DFT results

interstitial oxygen near the interface between amorphous SiO2 and the underlying amorphous InGaZnO4, 1.7 Å into the amorphous InGaZnO4 from interface 2, bonded to 1 O at charge +2, bonded to 1 Ga + 1 In + 1 Zn at charge -2 | HSE06 (remark: one site in one model; this method missed its lab check; includes rebonding) | vertical level above valence band of amorphous InGaZnO4 (charge +1 to 0) 2.94 eV | relaxation energy after the vertical transition (charge +1 to 0) 1.91 eV | vertical level above valence band of amorphous InGaZnO4 (charge 0 to +1) 0.08 eV | relaxation energy after the vertical transition (charge 0 to +1) 0.95 eV | mass-weighted displacement ΔQ between the charge states (+1/0) 6.0 amu^½ Å
Cu2HfIn (space group Fm-3m), r2SCAN structure | LAK + Boltzmann transport with a constant mean free path (remark: the same calculation in r2SCAN missed its lab check) | apparent carrier density from the size of the mean Hall coefficient at 295 K 2.50 ×10²² cm⁻³ | Hall mobility at 295 K per nm of mean free path 1.98 cm²/(V s)
clean (010) face of orthorhombic NiSi (Pnma, shortest axis b), I atom (in I2Si; bonded to Si, and to Ni of the surface; one of 2 alike) of reacted SiI4 (split into I2Si (on Ni and Si) and 2 × I (on Ni and Si)), θ = 0.89 nm⁻² | RPBE ΔSCF on r2SCAN+rVV10 geometries (remark: its lab check passed, but had no case like this; the thin slab distorts; the surface is metastable, as it has a lower form; other products may be lower) | core-level I 3d5/2 binding energy (from the Fermi level, calibrated to one measured line) 619.68 eV
interstitial C near the interface of SiO2 with the polar 4H-SiC faces, (0001) and (000-1), depth 0.9 Å in a-SiO2 from interface 2 with the C face (000-1) of 4H-SiC, bonding 2O+1Si (charge +1) and 2O+2Si (charge -2) | HSE06 (remark: one site in one model; the defect moves or rebonds away from this site; its depth differs with its charge; this method missed its lab check) | isotropic C-13 hyperfine coupling of the atom with the most spin (charge state -1) 132.1 MHz
wurtzite GaN with Sc on 41.7% of the cation sites, with the dopants filling adjacent basal planes in turn, stress-free, Ga28Sc20N48 cell, lowest unconstrained path found for polarization reversal in 48 formula units | r2SCAN+rVV10 | volume per cation site (at the transition state) 25.60 Å³ | c/a ratio (at the transition state) 1.625 | calculated band gap (at the transition state) 2.50 eV
W5Si3 (tungsten silicide) (space group I4/mcm), vacant silicon site | RPBE (remark: the same calculation in r2SCAN missed its lab check on diffusion in compounds) | migration barrier (along c) 1.06 eV | activation energy of diffusion, formation plus migration (along c, stoichiometric crystal at 300 °C) 1.62 eV
amorphous multicomponent oxide with In, Ga and Zn cations in a mole ratio of 4:1:1, O atom (bonded to 3 In at 2.10 to 2.15 Å), undefected host, quenched structure no. 1 | r2SCAN (remark: such values missed their lab check; a learned potential made the glass) | quadrupole coupling C_Q of ¹⁷O 5.61 MHz | field-gradient asymmetry η 0.32
gaseous MoCp2(OMe)2⁺, doublet, cation of: bis(cyclopentadienyl)dimethoxomolybdenum | ωB97X-D3(BJ) | shortest Mo-C distance (center to ligand) 2.323 Å | longest Mo-C distance (center to ligand) 2.392 Å | shortest Mo-O distance (center to ligand) 1.920 Å | longest Mo-O distance (center to ligand) 1.932 Å | Cp-Mo-Cp angle 133 degrees | smallest Cp-Mo-O angle 105 degrees
hydroxylated monoclinic ZrO2(-111) with 4.5×10¹⁴ cm⁻² bridging OH groups, reaction O-H* + O-Hf(NEtMe)3* → (O)2Hf(NEtMe)2* + HNEtMe (later ligand exchange; following O-H* + Hf(NEtMe)4 → O-Hf(NEtMe)3* + HNEtMe; the grafted Hf is bonded to two O of the surface), A = 1.33 nm² per surface cell | transition-state theory on HSE06-D3(BJ)//r2SCAN+rVV10 (remark: r2SCAN+rVV10 missed its lab check on barriers; the products lie above the transition state) | log10 of the rate constant of crossing the barrier in s⁻¹ (100 °C) -1.6 | log10 of the rate constant of crossing the barrier in s⁻¹ (200 °C) 1.5 | log10 of the rate constant of crossing the barrier in s⁻¹ (300 °C) 3.6 | log10 of the rate constant of crossing the barrier in s⁻¹ (400 °C) 5.0
TaC (tantalum carbide) (space group Fm-3m), random substitution of carbon by boron, concentration 6% on the carbon sublattice, 2.9 per 100 sites overall | PBEsol | typical distance from B to the nearest B 4.74 Å | typical distance from B to the nearest C 3.14 Å | typical distance from B to the nearest Ta 2.24 Å | typical distance from C to the nearest C 3.14 Å | typical distance from C to the nearest Ta 2.22 Å | typical distance from Ta to the nearest Ta 3.13 Å
isolated neutral Rh–W diatomic system, lowest electronic state found, positive when W carries the partial positive charge | scalar-relativistic r2SCAN | dipole moment (0.9 Å apart) 1.47 D | dipole moment (1 Å apart) 1.42 D | dipole moment (1.1 Å apart) 1.00 D | dipole moment (1.2 Å apart) 0.59 D | dipole moment (1.3 Å apart) 0.47 D | dipole moment (1.4 Å apart) 0.52 D
near-interface Ga dangling bond with three N back-bonds at SiO2 on both polar faces of GaN, 0.7 Å into the GaN from interface 1, the Ga face, (0001), of GaN against SiO2, total charge 0, reaction: among the atoms of Ga• + HCl, a step that breaks O-H and forms Ga-Cl | LC-ωPBE (remark: one path at one site in one model; a more direct path may be much lower; an end point may not be fully relaxed; no saddle lies above both ends; not checked against measurements) | energy of the transition state relative to the neutral dangling bond alone and HCl in the gas 0.76 eV